Relaxed structures from a DFT study of an As vacancy near the interface of HfO2 on GaAs(110)

They can include metastable forms and reference structures, such as a clean host or a free molecule. Learned potentials proposed many of the starting structures, and made any amorphous part.

A periodic cell (As47Ga48H4Hf39O78, charge +2, net moment 1 μB), relaxed in HSE06:
216
Lattice="11.3358 0 0 0 12.0234 0 -0.0142 0.5917 27.5038" pbc="T T T"
As 7.053 0.105 0.001
Ga 8.196 2.273 0.082
As 1.25 0.105 0.304
As 6.899 4.374 0.283
Ga 2.829 2.039 0.426
As 1.338 4.03 0.443
Ga 8.698 10.362 0.463
Ga 8.515 6.154 0.624
As 7.342 8.306 0.643
Ga 2.65 10.149 0.56
As 1.29 8.077 0.727
Ga 2.625 6.027 0.79
Ga 5.832 0.187 2.173
As 9.817 2.176 2.182
Ga 0.017 0.232 2.391
As 4.307 2.122 2.413
Ga 11.317 4.081 2.447
Ga 5.658 4.181 2.39
As 4.312 10.24 2.364
As 4.321 6.213 2.497
Ga 5.702 8.239 2.477
As 9.97 6.137 2.559
As 9.961 10.253 2.552
Ga 11.257 8.205 2.694
As 7.116 0.176 4.342
Ga 8.517 2.191 4.268
As 1.441 0.214 4.423
Ga 2.925 2.163 4.423
As 1.48 4.16 4.404
As 7.084 4.165 4.4
Ga 2.87 10.241 4.375
Ga 2.869 6.195 4.475
Ga 8.492 6.158 4.485
As 7.112 8.189 4.475
Ga 8.497 10.2 4.487
As 1.47 8.215 4.56
Ga 5.517 0.193 6.136
As 9.953 2.176 6.291
Ga 0.055 4.198 6.391
Ga 5.71 4.2 6.412
Ga 5.705 8.194 6.449
As 4.258 10.183 6.446
Ga 0.055 0.194 6.451
As 4.274 2.214 6.497
As 4.287 6.194 6.483
As 9.944 6.188 6.458
Ga 0.029 8.194 6.536
As 9.946 10.229 6.475
Ga 8.688 2.401 8.337
As 1.469 4.199 8.383
Ga 2.826 10.218 8.449
As 1.415 0.184 8.494
Ga 2.831 2.168 8.477
As 7.067 4.197 8.452
Ga 2.888 6.196 8.496
Ga 8.552 6.192 8.466
As 1.457 8.183 8.515
As 7.084 8.207 8.479
Ga 8.701 10.008 8.535
As 10.002 2.199 10.356
Ga 0.095 4.218 10.378
As 4.239 2.182 10.472
Ga 5.647 4.194 10.476
As 4.264 6.209 10.524
As 9.945 6.174 10.465
Ga 0.09 8.123 10.547
Ga 5.667 8.218 10.485
As 4.177 10.171 10.474
As 10.036 10.164 10.554
Ga 0.061 12.211 10.559
Ga 5.533 12.169 10.557
As 7.329 12.185 12.161
Ga 8.497 2.314 12.256
As 1.547 4.173 12.338
Ga 8.404 6.217 12.376
As 7.031 4.21 12.458
As 7.035 8.224 12.471
Ga 8.583 10.096 12.53
Ga 2.719 10.21 12.546
Ga 2.912 2.127 12.62
As 1.462 8.108 12.589
Ga 2.991 6.146 12.67
As 1.361 12.239 12.664
Ga 5.706 12.101 13.931
As 10.016 2.357 14.188
Ga 0.007 4.511 14.16
As 9.682 6.244 14.413
Ga 11.178 8.2 14.441
As 4.191 10.239 14.405
Ga 5.654 8.242 14.528
As 4.38 2.057 14.552
Ga 5.697 4.174 14.56
As 9.794 10.202 14.679
Ga 11.1 12.25 14.662
As 4.302 6.19 14.756
H 8.967 2.45 15.274
O 1.178 5.086 15.42
O 6.517 11.699 15.576
H 6.631 8.468 15.725
O 7.017 4.135 15.963
O 0.397 8.04 16.314
O 0.071 0.751 16.512
Hf 4.362 11.954 16.631
Hf 8.322 5.636 16.755
Hf 1.562 6.269 16.845
O 8.657 7.89 17.214
O 9.044 3.829 17.317
O 6.523 6.308 17.44
Hf 10.232 9.069 17.355
Hf 7.232 11.623 17.382
O 3.068 1.221 17.453
O 5.85 1.202 17.457
O 2.735 10.781 17.482
Hf 6.918 2.876 17.633
O 3.232 7.501 17.632
O 8.523 1.324 17.695
Hf 10.378 2.355 17.679
O 2.885 4.935 17.714
O 5.366 10.528 17.752
O 8.974 10.666 17.808
O 5.084 3.795 17.859
O 0.214 5.555 18.041
Hf 4.633 5.951 18.031
Hf 1.29 12.217 18.066
O 1.073 2.475 18.214
Hf 3.198 3.038 18.395
Hf 3.697 9.313 18.479
O 0.057 10.435 18.676
O 8.71 5.965 18.751
Hf 7.412 7.581 18.939
O 10.809 0.947 19.138
O 10.629 7.954 19.063
O 5.27 7.765 19.235
O 7.249 11.797 19.484
Hf 9.318 11.71 19.605
O 7.148 3.227 19.666
O 10.412 3.47 19.678
Hf 10.543 5.944 19.652
O 2.151 9.094 19.866
O 7.679 9.288 19.879
O 1.934 0.695 19.985
O 4.332 2.158 20.045
O 4.905 5.241 19.992
O 2.239 3.765 20.055
O 4.211 10.371 20.213
Hf 0.717 2.42 20.449
Hf 0.16 9.175 20.382
Hf 6.276 10.491 20.656
O 7.24 6.83 20.831
Hf 8.768 3.403 20.936
O 8.933 1.261 20.98
Hf 5.52 3.463 20.975
O 0.664 6.383 21.048
O 10.12 10.611 21.086
Hf 3.49 0.601 21.247
O 9.397 5.293 21.23
Hf 5.252 6.813 21.265
O 3.283 7.076 21.454
Hf 2.263 5.168 21.57
O 5.422 12.119 21.613
O 10.053 8.056 21.684
Hf 3.119 9.172 21.743
O 5.283 8.835 21.884
O 0.158 1.292 22.094
O 0.899 3.696 22.126
O 7.209 4.339 22.118
O 1.138 8.925 22.233
O 4.102 4.279 22.251
O 7.523 10.854 22.346
O 2.89 1.869 22.599
Hf 8.168 6.265 22.583
O 3.058 11.069 22.566
O 5.925 2.324 22.721
Hf 9.191 9.583 22.741
Hf 9.662 0.909 22.875
O 9.306 2.997 22.861
Hf 0.193 7.253 23.059
O 5.868 6.516 23.185
O 7.741 8.271 23.336
O 1.771 5.903 23.385
Hf 6.255 12.277 23.407
O 9.981 6.064 23.62
Hf 0.953 2.41 23.752
O 10.025 11.149 23.801
Hf 5.806 8.66 23.914
O 3.529 8.846 23.948
Hf 4.217 3.042 23.97
Hf 7.579 3.186 24.006
O 7.903 1.144 24.054
O 10.248 8.605 24.183
O 5.535 10.611 24.31
O 4.59 0.956 24.493
O 7.804 5.321 24.479
O 10.716 1.449 24.619
Hf 3.419 11.381 24.556
O 1.715 12.431 24.678
O 3.996 5.048 24.786
O 2.421 3.219 24.852
O 0.179 4.234 24.908
O 5.911 3.546 25.024
Hf 5.805 5.692 25.183
O 0.877 7.282 25.174
Hf 2.023 5.255 25.283
O 0.95 9.868 25.349
Hf 9.808 5.091 25.369
Hf 11.297 11.668 25.391
O 5.688 7.63 25.563
Hf 2.547 8.54 25.662
O 8.806 3.378 25.795
Hf 10.73 8.571 26.078
O 3.408 10.314 26.317
O 3.101 6.773 26.427
O 9.737 6.776 26.575
O 10.005 10.43 26.606
H 3.903 2.601 26.805
H 6.431 8.825 26.95

A periodic cell (As47Ga48H4Hf39O78, charge +1), relaxed in HSE06:
216
Lattice="11.3358 0 0 0 12.0234 0 -0.0142 0.5917 27.5038" pbc="T T T"
As 7.033 0.116 0.145
Ga 8.194 2.277 0.119
As 1.246 0.106 0.317
As 6.895 4.38 0.295
Ga 2.836 2.036 0.455
As 1.33 4.026 0.459
Ga 8.699 10.367 0.497
Ga 8.517 6.158 0.642
Ga 2.663 10.16 0.579
As 1.282 8.089 0.737
As 7.34 8.309 0.663
Ga 2.612 6.03 0.807
As 9.801 2.17 2.223
Ga 0.011 0.23 2.413
Ga 5.856 0.193 2.378
As 4.303 2.119 2.45
Ga 5.654 4.179 2.416
As 4.314 10.247 2.4
Ga 11.316 4.069 2.484
As 4.315 6.214 2.509
Ga 5.698 8.242 2.507
As 9.974 6.137 2.578
As 9.946 10.258 2.59
Ga 11.257 8.215 2.726
Ga 8.467 2.126 4.31
As 1.437 0.213 4.442
As 1.5 4.143 4.426
As 7.081 4.151 4.422
Ga 2.903 10.265 4.433
Ga 2.958 2.134 4.484
Ga 2.866 6.193 4.496
Ga 8.47 6.156 4.493
As 7.109 8.199 4.5
Ga 8.45 10.256 4.52
As 1.488 8.229 4.577
As 7.013 0.182 4.653
As 9.972 2.177 6.291
Ga 0.062 4.208 6.395
Ga 5.669 4.16 6.42
Ga 0.075 0.191 6.491
As 4.302 2.143 6.533
As 4.287 6.184 6.497
As 9.933 6.185 6.457
Ga 0.031 8.178 6.536
Ga 5.663 8.216 6.457
As 4.284 10.235 6.482
As 9.956 10.225 6.473
Ga 5.757 0.17 6.945
Ga 8.788 2.561 8.341
As 1.446 4.209 8.399
Ga 2.844 2.216 8.481
As 7.05 4.218 8.457
Ga 2.879 6.19 8.504
Ga 8.548 6.192 8.471
As 1.435 8.16 8.523
As 7.064 8.184 8.486
Ga 8.787 9.857 8.537
Ga 2.836 10.157 8.451
As 1.463 12.203 8.497
Ga 5.75 12.163 9.83
As 4.294 2.101 10.428
As 10.007 2.194 10.38
Ga 0.094 4.221 10.401
As 4.236 10.246 10.427
Ga 5.612 4.157 10.481
As 4.269 6.203 10.524
As 9.933 6.169 10.48
Ga 5.633 8.243 10.496
Ga 0.083 12.203 10.523
Ga 0.093 8.104 10.561
As 10.048 10.155 10.568
As 7.214 12.157 11.955
Ga 8.437 2.231 12.24
As 1.569 4.144 12.339
As 7.03 4.187 12.447
Ga 8.383 6.208 12.381
Ga 2.962 2.085 12.549
As 7.032 8.227 12.468
Ga 2.776 10.232 12.476
Ga 8.534 10.154 12.504
As 1.492 8.124 12.581
As 1.371 12.23 12.64
Ga 2.987 6.136 12.657
Ga 5.721 12.075 13.842
Ga 0.006 4.477 14.146
As 9.99 2.328 14.161
As 9.694 6.231 14.401
Ga 11.184 8.202 14.413
As 4.188 10.238 14.389
As 4.396 2.026 14.515
Ga 5.696 4.156 14.539
Ga 5.648 8.239 14.518
Ga 11.11 12.242 14.635
As 9.793 10.199 14.655
As 4.298 6.176 14.753
H 8.969 2.405 15.275
O 1.148 5.043 15.441
O 6.573 11.715 15.503
H 6.608 8.461 15.732
O 7.015 4.131 15.96
O 0.396 8.033 16.302
O 0.072 0.756 16.502
Hf 4.35 11.973 16.581
Hf 8.324 5.628 16.741
Hf 1.561 6.263 16.826
O 8.658 7.888 17.204
O 9.049 3.825 17.305
Hf 10.231 9.071 17.332
Hf 7.223 11.612 17.326
O 3.067 1.229 17.439
O 5.855 1.197 17.411
O 6.527 6.304 17.435
O 2.73 10.791 17.461
Hf 6.916 2.872 17.621
O 3.235 7.507 17.621
O 8.525 1.318 17.697
Hf 10.377 2.346 17.661
O 2.887 4.937 17.711
O 5.363 10.533 17.689
O 8.965 10.661 17.792
O 5.084 3.789 17.856
Hf 4.633 5.955 18.017
O 0.232 5.57 18.056
Hf 1.288 12.22 18.054
O 1.07 2.477 18.211
Hf 3.195 3.041 18.39
Hf 3.699 9.326 18.45
O 8.713 5.961 18.741
O 0.058 10.437 18.653
Hf 7.416 7.578 18.928
O 10.805 0.946 19.13
O 10.621 7.963 19.058
O 5.273 7.764 19.224
O 7.23 11.792 19.454
Hf 9.296 11.72 19.58
O 7.145 3.228 19.66
O 10.408 3.472 19.676
Hf 10.541 5.954 19.65
O 2.151 9.107 19.852
O 7.675 9.285 19.873
O 1.933 0.697 19.977
O 4.332 2.161 20.04
O 4.904 5.243 19.986
O 2.237 3.766 20.055
O 4.223 10.368 20.185
Hf 0.71 2.423 20.439
Hf 0.155 9.188 20.367
Hf 6.28 10.496 20.645
O 7.24 6.83 20.825
Hf 8.764 3.405 20.93
O 8.92 1.263 20.972
Hf 5.519 3.469 20.971
O 0.66 6.382 21.053
O 10.107 10.618 21.066
Hf 3.487 0.609 21.241
O 9.393 5.296 21.229
Hf 5.251 6.819 21.254
O 3.28 7.078 21.45
Hf 2.257 5.169 21.572
O 5.417 12.118 21.605
O 10.052 8.062 21.679
Hf 3.115 9.175 21.725
O 5.274 8.839 21.88
O 0.151 1.293 22.086
O 0.892 3.696 22.123
O 7.206 4.34 22.116
O 1.135 8.928 22.219
O 4.098 4.279 22.251
O 7.527 10.866 22.335
O 3.057 11.069 22.55
O 2.883 1.872 22.594
Hf 8.163 6.265 22.581
O 5.921 2.324 22.717
Hf 9.189 9.587 22.734
Hf 9.656 0.906 22.865
O 9.299 2.993 22.856
Hf 0.189 7.259 23.06
O 5.864 6.518 23.178
O 7.734 8.278 23.328
O 1.767 5.904 23.389
Hf 6.25 12.28 23.399
O 9.976 6.069 23.622
Hf 0.948 2.41 23.747
O 10.025 11.151 23.794
Hf 5.796 8.658 23.91
Hf 4.213 3.043 23.969
Hf 7.582 3.184 24.014
O 3.518 8.862 23.954
O 7.898 1.141 24.055
O 10.243 8.61 24.182
O 5.537 10.612 24.303
O 4.583 0.952 24.485
O 7.8 5.322 24.478
Hf 3.413 11.372 24.549
O 10.71 1.45 24.611
O 1.711 12.427 24.669
O 2.414 3.221 24.846
O 3.992 5.048 24.793
O 0.171 4.239 24.912
O 5.907 3.544 25.02
Hf 5.803 5.69 25.189
O 0.871 7.289 25.173
Hf 2.017 5.256 25.292
Hf 9.799 5.095 25.376
O 0.942 9.873 25.351
Hf 11.293 11.674 25.396
O 5.68 7.629 25.559
Hf 2.538 8.546 25.675
O 8.796 3.379 25.802
Hf 10.722 8.58 26.082
O 3.403 10.322 26.319
O 3.088 6.775 26.434
O 9.733 6.782 26.576
O 9.996 10.439 26.61
H 3.894 2.612 26.817
H 6.436 8.836 26.964

A periodic cell (As47Ga48H4Hf39O78, charge -1), relaxed in HSE06:
216
Lattice="11.3358 0 0 0 12.0234 0 -0.0142 0.5917 27.5038" pbc="T T T"
As 7.056 0.154 0.028
Ga 8.226 2.308 0.127
As 1.255 0.134 0.313
As 6.909 4.416 0.301
Ga 2.833 2.084 0.444
As 1.333 4.086 0.437
Ga 8.701 10.412 0.515
Ga 2.671 10.185 0.597
Ga 8.519 6.208 0.654
As 1.292 8.115 0.737
As 7.336 8.359 0.675
Ga 2.644 6.066 0.809
Ga 5.843 0.243 2.235
As 9.849 2.238 2.157
Ga 0.033 0.268 2.425
As 4.29 2.173 2.423
Ga 5.65 4.238 2.438
As 4.311 10.299 2.413
Ga 11.318 4.158 2.471
As 4.302 6.278 2.539
Ga 5.707 8.3 2.546
As 9.972 6.22 2.592
As 9.949 10.311 2.607
Ga 11.287 8.294 2.756
Ga 8.546 2.208 4.246
As 7.084 0.257 4.379
As 1.47 4.217 4.42
As 7.077 4.199 4.43
As 1.418 0.262 4.474
Ga 2.918 2.204 4.463
Ga 8.46 6.214 4.526
Ga 2.804 6.292 4.525
As 7.1 8.264 4.542
Ga 2.97 10.371 4.529
Ga 8.487 10.306 4.588
As 1.456 8.363 4.661
As 9.911 2.232 6.29
Ga 0.021 4.212 6.407
Ga 5.627 4.295 6.447
Ga 11.29 0.214 6.492
As 4.281 2.257 6.479
As 9.939 6.234 6.479
As 4.239 6.304 6.494
Ga 5.653 8.322 6.532
As 4.462 10.475 6.549
Ga 6.094 0.583 6.646
Ga 11.235 8.331 6.621
As 9.724 10.336 6.71
Ga 8.086 1.959 7.967
As 1.449 4.157 8.393
As 7.061 4.18 8.415
Ga 2.885 10.241 8.45
Ga 2.883 2.141 8.489
Ga 2.814 6.193 8.502
Ga 8.507 6.164 8.466
As 1.437 8.226 8.521
As 7.074 8.164 8.514
As 1.4 12.203 8.495
Ga 8.116 10.388 8.815
As 9.76 2.076 10.1
Ga 6.09 11.767 10.093
Ga 11.28 4.062 10.301
As 4.451 1.883 10.362
Ga 5.607 4.051 10.398
As 4.228 6.088 10.513
As 9.918 6.119 10.459
Ga 0.018 8.114 10.52
Ga 5.6 8.112 10.466
As 4.224 10.139 10.484
As 9.938 10.123 10.535
Ga 11.274 12.191 10.508
Ga 8.486 2.216 12.159
As 1.505 4.022 12.249
As 7.298 12.112 12.231
As 7.013 4.133 12.414
Ga 8.362 6.163 12.359
Ga 3.005 2 12.451
As 7.008 8.183 12.473
Ga 2.727 10.156 12.478
Ga 2.912 6.038 12.601
As 1.439 8.053 12.551
Ga 8.587 10.072 12.561
As 1.355 12.186 12.585
Ga 5.655 12.034 13.91
As 9.999 2.278 14.139
Ga 0.02 4.398 14.12
As 9.698 6.165 14.385
Ga 11.188 8.136 14.415
As 4.122 10.185 14.42
As 4.33 2.002 14.527
Ga 5.683 4.105 14.504
Ga 5.599 8.181 14.499
Ga 11.155 12.207 14.603
As 4.242 6.112 14.724
As 9.845 10.152 14.71
H 8.932 2.34 15.213
O 1.132 4.967 15.446
O 6.467 11.638 15.597
H 6.521 8.389 15.752
O 7.01 4.107 15.959
O 0.411 7.971 16.32
O 0.096 0.736 16.508
Hf 4.371 11.922 16.597
Hf 8.331 5.59 16.715
Hf 1.587 6.218 16.788
O 8.666 7.882 17.2
O 9.072 3.798 17.285
Hf 10.245 9.053 17.315
O 5.873 1.186 17.447
O 6.54 6.281 17.439
Hf 7.228 11.592 17.377
O 3.095 1.194 17.469
O 2.739 10.758 17.482
Hf 10.403 2.317 17.628
Hf 6.931 2.855 17.62
O 3.251 7.48 17.625
O 8.547 1.295 17.702
O 2.909 4.905 17.706
O 5.371 10.511 17.776
O 8.976 10.641 17.821
O 5.104 3.77 17.875
Hf 4.646 5.937 18.009
O 0.283 5.551 18.069
Hf 1.309 12.202 18.057
O 1.091 2.467 18.209
Hf 3.217 3.019 18.391
Hf 3.707 9.293 18.469
O 8.737 5.938 18.721
O 0.072 10.423 18.664
Hf 7.435 7.556 18.911
O 10.828 0.943 19.128
O 10.622 7.945 19.064
O 5.284 7.747 19.225
O 7.257 11.792 19.486
Hf 10.563 5.936 19.634
Hf 9.328 11.714 19.584
O 7.164 3.221 19.664
O 10.426 3.472 19.673
O 2.158 9.078 19.863
O 7.659 9.266 19.865
O 1.944 0.689 19.987
O 4.915 5.236 19.989
O 4.348 2.151 20.053
O 2.258 3.758 20.057
O 4.212 10.355 20.214
Hf 0.725 2.423 20.432
Hf 0.164 9.165 20.366
Hf 6.28 10.483 20.644
O 7.257 6.816 20.818
Hf 8.785 3.407 20.927
O 8.947 1.264 20.973
Hf 5.535 3.465 20.971
O 0.673 6.389 21.051
O 10.123 10.608 21.072
O 9.413 5.298 21.226
Hf 3.494 0.605 21.252
Hf 5.269 6.813 21.252
O 3.298 7.076 21.455
Hf 2.269 5.173 21.568
O 5.423 12.11 21.613
O 10.058 8.061 21.693
Hf 3.126 9.172 21.741
O 5.29 8.834 21.881
O 0.172 1.298 22.086
O 0.902 3.703 22.116
O 7.226 4.34 22.118
O 1.144 8.93 22.226
O 4.114 4.283 22.253
O 7.533 10.857 22.338
O 2.897 1.878 22.598
Hf 8.183 6.272 22.577
O 3.06 11.07 22.565
O 5.933 2.325 22.714
Hf 9.205 9.592 22.744
Hf 9.678 0.912 22.866
O 9.322 2.999 22.851
Hf 0.204 7.264 23.07
O 5.882 6.522 23.177
O 7.751 8.28 23.329
O 1.782 5.909 23.386
Hf 6.264 12.283 23.401
O 9.992 6.074 23.624
Hf 0.96 2.427 23.746
O 10.036 11.162 23.8
Hf 5.812 8.66 23.912
O 7.917 1.149 24.041
Hf 4.232 3.054 23.972
Hf 7.61 3.195 24.016
O 3.535 8.858 23.959
O 10.26 8.619 24.19
O 5.546 10.616 24.301
O 4.599 0.963 24.486
O 7.819 5.337 24.477
O 10.725 1.464 24.611
Hf 3.423 11.39 24.559
O 1.726 12.45 24.672
O 2.428 3.242 24.831
O 4.017 5.057 24.802
O 0.187 4.254 24.909
O 5.931 3.552 25.014
Hf 5.83 5.697 25.204
O 0.891 7.304 25.173
Hf 2.039 5.275 25.297
O 0.957 9.897 25.344
Hf 9.821 5.116 25.389
Hf 11.309 11.693 25.412
O 5.717 7.636 25.559
Hf 2.55 8.567 25.688
O 8.819 3.401 25.788
Hf 10.735 8.603 26.097
O 3.42 10.343 26.32
O 3.121 6.802 26.425
O 9.741 6.815 26.575
O 10.014 10.458 26.614
H 3.878 2.651 26.787
H 6.425 8.915 26.981

A periodic cell (As47Ga48H4Hf39O78, charge -1), relaxed in HSE06:
216
Lattice="11.3358 0 0 0 12.0234 0 -0.0142 0.5917 27.5038" pbc="T T T"
As 7.084 0.131 0.074
Ga 8.26 2.281 0.139
As 1.29 0.118 0.315
As 6.944 4.391 0.306
Ga 2.883 2.057 0.476
As 1.37 4.05 0.455
Ga 8.74 10.398 0.516
Ga 2.708 10.175 0.607
Ga 8.562 6.174 0.671
As 1.32 8.099 0.736
As 7.39 8.33 0.681
Ga 2.663 6.043 0.816
As 9.864 2.2 2.189
Ga 5.96 0.206 2.348
Ga 0.068 0.251 2.426
Ga 5.694 4.191 2.448
As 4.36 10.282 2.411
As 4.357 2.118 2.454
Ga 0.04 4.09 2.507
As 4.357 6.234 2.514
Ga 5.731 8.271 2.529
As 10.019 6.159 2.607
As 9.99 10.283 2.599
Ga 11.305 8.246 2.751
Ga 8.523 2.098 4.275
As 7.108 4.144 4.448
As 1.491 0.221 4.458
Ga 3.047 2.117 4.533
As 1.562 4.141 4.451
Ga 2.888 6.213 4.504
Ga 8.469 6.169 4.511
As 7.129 8.232 4.522
Ga 3.017 10.311 4.522
Ga 8.436 10.328 4.5
As 6.989 0.232 4.609
As 1.544 8.273 4.599
As 9.965 2.216 6.273
Ga 0.049 4.195 6.385
Ga 0.062 0.25 6.475
Ga 5.678 4.221 6.477
As 4.293 6.242 6.502
As 9.937 6.195 6.466
Ga 0.022 8.196 6.526
Ga 5.64 8.306 6.474
As 9.957 10.253 6.46
As 4.387 2.153 6.614
As 4.451 10.433 6.557
Ga 6.072 0.464 7.497
Ga 8.257 1.927 8.046
As 1.421 4.21 8.396
Ga 2.86 10.186 8.418
As 1.44 0.184 8.503
Ga 2.829 2.22 8.494
As 7.101 4.145 8.454
Ga 2.848 6.195 8.491
Ga 8.506 6.15 8.468
As 1.43 8.187 8.512
As 7.05 8.193 8.498
Ga 8.784 9.86 8.525
Ga 5.539 12.104 9.99
As 9.816 2.126 10.143
Ga 11.293 4.11 10.328
Ga 5.602 4.143 10.42
Ga -0.004 0.233 10.506
As 4.203 2.134 10.508
As 9.907 6.148 10.469
As 4.242 6.183 10.515
Ga 0.065 8.088 10.543
Ga 5.591 8.238 10.5
As 4.103 10.173 10.513
As 10.031 10.146 10.572
As 7.164 12.132 11.987
Ga 8.436 2.198 12.134
As 1.442 4.125 12.31
As 7.003 4.149 12.424
Ga 8.342 6.178 12.355
As 6.992 8.201 12.478
Ga 8.491 10.131 12.49
Ga 2.676 10.195 12.52
Ga 2.875 2.118 12.587
Ga 2.923 6.091 12.618
As 1.427 8.081 12.596
As 1.312 12.23 12.638
Ga 5.676 12.065 13.851
As 9.923 2.305 14.135
Ga 11.267 4.458 14.146
As 9.63 6.223 14.405
Ga 11.132 8.173 14.416
As 4.133 10.229 14.412
As 4.352 2.018 14.54
Ga 5.677 4.133 14.516
Ga 5.587 8.217 14.513
Ga 11.079 12.237 14.619
As 4.241 6.141 14.738
As 9.758 10.187 14.671
H 8.846 2.376 15.195
O 1.068 4.986 15.472
O 6.505 11.698 15.541
H 6.528 8.425 15.749
O 6.998 4.123 15.969
O 0.382 8.002 16.309
O 0.069 0.753 16.509
Hf 4.358 11.957 16.584
Hf 8.312 5.607 16.73
Hf 1.566 6.239 16.797
O 8.648 7.9 17.213
O 9.059 3.814 17.293
Hf 10.227 9.07 17.321
Hf 7.219 11.603 17.342
O 5.864 1.193 17.44
O 6.525 6.298 17.445
O 3.076 1.214 17.46
O 2.732 10.781 17.476
Hf 10.387 2.333 17.643
Hf 6.921 2.864 17.625
O 3.24 7.498 17.628
O 8.533 1.31 17.706
O 2.897 4.92 17.695
O 5.369 10.524 17.725
O 8.968 10.662 17.809
O 5.094 3.783 17.878
Hf 4.633 5.951 18.018
O 0.279 5.58 18.092
Hf 1.294 12.216 18.055
O 1.078 2.477 18.212
Hf 3.206 3.033 18.389
Hf 3.705 9.316 18.458
O 8.726 5.955 18.732
O 0.067 10.435 18.655
Hf 7.422 7.571 18.924
O 10.815 0.95 19.133
O 10.614 7.968 19.064
O 5.277 7.761 19.23
O 7.239 11.794 19.468
Hf 9.305 11.726 19.584
O 7.157 3.23 19.666
O 10.417 3.477 19.677
Hf 10.55 5.964 19.651
O 2.157 9.101 19.859
O 7.671 9.279 19.873
O 1.94 0.697 19.983
O 4.344 2.159 20.05
O 4.908 5.246 19.993
O 2.252 3.766 20.055
O 4.225 10.364 20.199
Hf 0.719 2.429 20.434
Hf 0.163 9.188 20.366
Hf 6.285 10.492 20.651
O 7.251 6.827 20.827
Hf 8.777 3.412 20.932
O 8.932 1.268 20.976
Hf 5.53 3.47 20.975
O 0.671 6.391 21.06
O 10.118 10.622 21.069
Hf 3.493 0.612 21.248
O 9.405 5.304 21.233
Hf 5.263 6.817 21.263
O 3.293 7.082 21.455
Hf 2.267 5.175 21.573
O 5.423 12.115 21.613
O 10.064 8.068 21.689
Hf 3.127 9.178 21.734
O 5.289 8.839 21.883
O 0.17 1.3 22.084
O 0.902 3.703 22.12
O 7.222 4.345 22.122
O 1.146 8.936 22.222
O 4.111 4.288 22.256
O 7.54 10.867 22.337
O 2.898 1.882 22.595
Hf 8.178 6.274 22.587
O 3.064 11.073 22.557
O 5.93 2.328 22.714
Hf 9.208 9.593 22.746
Hf 9.678 0.911 22.867
O 9.322 3 22.852
Hf 0.21 7.267 23.072
O 5.881 6.524 23.185
O 7.75 8.285 23.333
O 1.785 5.906 23.391
Hf 6.264 12.287 23.402
O 9.994 6.077 23.625
Hf 0.966 2.422 23.749
O 10.043 11.16 23.798
Hf 5.808 8.659 23.918
O 7.918 1.149 24.044
Hf 4.237 3.052 23.976
Hf 7.616 3.194 24.027
O 3.54 8.863 23.957
O 10.266 8.619 24.191
O 5.552 10.617 24.298
O 4.599 0.959 24.486
O 7.818 5.339 24.484
O 10.731 1.459 24.611
Hf 3.428 11.379 24.558
O 1.734 12.448 24.664
O 2.434 3.234 24.84
O 4.023 5.05 24.804
O 0.193 4.252 24.913
O 5.935 3.547 25.019
Hf 5.833 5.693 25.218
O 0.902 7.302 25.172
Hf 2.045 5.267 25.305
O 0.976 9.892 25.338
Hf 9.825 5.111 25.387
Hf -0.013 11.687 25.409
O 5.712 7.635 25.566
Hf 2.564 8.559 25.695
O 8.829 3.392 25.78
Hf 10.753 8.594 26.098
O 3.438 10.334 26.32
O 3.128 6.786 26.425
O 9.77 6.801 26.579
O 10.04 10.451 26.609
H 3.921 2.641 26.811
H 6.496 8.864 26.975
